Calculated properties

With DFT (PBEsol), we obtain for anatase-type TiO2 doped with 1 Ti-site In and 1 O-site Cl per 16 formula units (lowest-energy configuration found, zero stress, space group Pm, axes of the ideal anatase cell with a ≤ b) (remark: not checked against measurements) a lattice parameter a of 3.769 angstrom, a lattice constant b of 3.857 angstrom, a lattice constant c of 9.661 angstrom, a volume per formula unit of 35.11 Å3 and a largest absolute difference between a cell angle and 90° of 0.2 degrees.

With DFT-LDA, we obtain for wurtzite ZnO doped with 25% Co on the cation sites (zero external stress, random alloy modelled by one Zn36Co12O48 SQS) (remark: not checked against measurements; an electronic state is unsure) a lattice parameter a of 3.169 angstrom and a c of 5.146 angstrom.

Calculations on B-La co-doped h-BN-like AlN (8.33% B, 8.33% La of cation sites), constrained to be planar (zero external stress, random alloy modelled by one Al40B4La4N48 SQS) with DFT (PBEsol) (remark: not checked against measurements) yield a lattice parameter a of 3.373 angstrom and a c of 4.281 angstrom.

Calculations on planar-constrained hexagonal h-ZnO with 8.33% of the cations replaced by Cd (epitaxially strained to the (0001) plane of the wurtzite phase at -3% biaxial strain, single Zn44Cd4O48 SQS) with r2SCAN+rVV10 (remark: not checked against measurements) yield a lattice parameter a of 3.159 angstrom and a c of 5.646 angstrom.

Calculations on ZB Zn0.67Mg0.33O containing gallium dopants on 4.17% of cation sites and compensating cation vacancies at a site fraction of 2.08% (zero external stress, random alloy modelled by one Zn29Mg16Ga2O48 SQS) with DFT-LDA (remark: not checked against measurements) yield a lattice parameter a of 4.499 angstrom.

Calculations on zb-BeO:Zn with Zn on 41.7% of cation sites (zero external stress, random alloy modelled by one Be28Zn20O48 SQS) with DFT (PBEsol) (remark: not checked against measurements) yield a lattice parameter a of 4.107 angstrom.

Calculations on (Be, O)-codoped zb-Al0.75Sc0.25N (Be on 2.08% of cation sites, O on 2.08% of anion sites) (zero external stress, random alloy modelled by one Al35Sc12BeN47O SQS) with r2SCAN meta-GGA (remark: not checked against measurements) yield a lattice parameter a of 4.490 angstrom.

Calculations on layered hexagonal Zn0.67Mg0.33O with Zr donors on 2.08% of the cation sublattice and compensating metal-site vacancies on 2.08% of it, flat layers imposed (zero external stress, random alloy modelled by one Zn30Mg16ZrO48 SQS) with r2SCAN+rVV10 (remark: not checked against measurements) yield a lattice parameter a of 3.437 angstrom and a c of 4.380 angstrom.

Calculations on zinc blende Al0.67Sc0.33N with C on 4.17% of the anion sites and O on 4.17% of the anion sites (zero external stress, random alloy modelled by one Al32Sc16C2N44O2 SQS) with r2SCAN meta-GGA (remark: not checked against measurements) yield a lattice parameter a of 4.544 angstrom.

Calculations on vacancy-compensated Al-doped Pca2₁ ZrO2, Al on 12.5% of cation sites and vacancies on 3.12% of O sites ((001) film, +2% biaxial strain, one Zr28Al4O62 SQS) with r2SCAN+rVV10 (remark: not checked against measurements; the polar phase is strongly distorted; a more distorted form of the stress-free polar phase is lower) yield a lattice parameter a of 5.382 angstrom, a b of 5.115 angstrom and a c of 5.009 angstrom.

Calculations on layered hexagonal (held flat) AlN with Li on 8.33% of the cation sites and P on 8.33% of the cation sites (stress-free, one quasi-random Al40Li4P4N48 cell) with DFT-LDA (remark: not checked against measurements) yield a lattice parameter a of 3.272 angstrom and a c of 4.076 angstrom.

With RPBE, we obtain for Ca2CdPt2 (Immm) a lattice parameter a of 4.5264 angstrom, a lattice constant b of 5.9998 angstrom and a lattice constant c of 8.7096 angstrom.

Calculations on Zn-Mo co-doped h-BN-like GaN (25% Zn, 8.33% Mo of cation sites), constrained to be planar (zero external stress, random alloy modelled by one Ga32Zn12Mo4N48 SQS) with r2SCAN meta-GGA (remark: not checked against measurements) yield a lattice parameter a of 3.338 angstrom and a c of 4.766 angstrom.

With r2SCAN+rVV10, we obtain for perovskite BaTiO3 with 4 Na for Ba and 4 Nb for Ti in 8 formula units (one quasi-random cell, stress-free, space group Cc, pseudocubic axes a ≤ b ≤ c) (remark: not checked against measurements) a lattice parameter a of 3.958 angstrom, a lattice constant b of 3.994 angstrom, a lattice constant c of 3.994 angstrom, a volume per formula unit of 63.14 Å3, an average inter-octahedral bond angle at the shared anions of 172.0 degrees and a largest absolute difference between a cell angle and 90° of 0.4 degrees.

With DFT-LDA, we obtain for Ca-Hf co-doped h-BN-like AlN (8.33% Ca, 8.33% Hf of cation sites), constrained to be planar (epitaxially strained to the (0001) plane of the wurtzite phase at +1% biaxial strain, single Al40Ca4Hf4N48 SQS) (remark: not checked against measurements) a lattice parameter a of 3.217 angstrom and a c of 4.426 angstrom.

Calculations on magnesium and hafnium co-doped Al0.75Sc0.25N, rocksalt phase, at 8.33% and 8.33% of the cation sites, respectively (zero external stress, random alloy modelled by one Al28Sc12Hf4Mg4N48 SQS) with r2SCAN+rVV10 (remark: not checked against measurements) yield a lattice parameter a of 4.244 angstrom.